Computed values

We ran r²SCAN ΔSCF on Pt_Ti in rutile (titanium dioxide) (charge -2, atom: Ti with 6 O at 1.89 to 2.00 Å, 3.6 Å from the defect) (remark: such values missed their lab check, which had only other elements; the ground state's spin is unsure) and found that its initial-state part of the Ti 2p shift (relative to the perfect crystal) is -0.56 eV.